First-principles data

crystal & space group & system & functional & remark & binding energy (Ba_{Hf}[+] + Sc_{Hf}[-] -> (Ba_{Hf}–Sc_{Hf})[0], positive = bound) [eV] \\
\hline
monoclinic hafnium oxide & P21/c & Sc–Ba complex (Sc_{Hf}–Ba_{Hf}) & r2SCAN meta-GGA & the host may rearrange around Ba_Hf–Sc_Hf(0); the host may rearrange around Ba_Hf(+1); a lower state of Ba_Hf(+1) may be missing & 0.94 \\